First-principles data

formula & symmetry & case & theory & remark & result \\
\hline
Al$_7$BN$_8$ & #8 & substitutional carbon impurity at the aluminum site, an ordered alloy, on the 4b site with 4 N neighbours at a mean 1.90 Å, in the growth that favours it most, with chemical potentials relative to the elements of 0 eV for C and -2.23 eV for Al & r2SCAN with HSE06 band edges & the host itself is unstable; the chemical potentials are unsure; an unsure finite-size correction; not checked against measurements & formation energy with Fermi level at valence band top (charge -3) 16.78 eV; formation energy with Fermi level at valence band top (charge -4) 22.10 eV; formation energy with Fermi level at valence band top (charge -5) 27.45 eV \\
MgZn$_3$Se$_4$ & #215 & substitutional platinum impurity at the zinc site, an ordered alloy, in the growth that favours it most, with chemical potentials relative to the elements of -0.21 eV for Pt and -1.12 eV for Zn & r2SCAN with HSE06 band edges & an unsure finite-size correction; not checked against measurements & formation energy with Fermi level at valence band top (charge +3) 1.79 eV \\